DD-r2SCANH predicts that the P_S defect (next to 1 Mg and 3 Zn) in MgZn2S3 (Pmn2_1, orthorhombic) (1 of 12 replaced) (remark: doubtful) has a net spin magnetisation per cell of 0.500 μB and a largest local magnetic moment (spin contribution) of 0.139 μB.
PBEsol gives the neutral Al_i defect in InAlS2 (I4/mcm, tetragonal) (32-atom supercell, referenced to the pure elements) an E_form of 2.40 eV.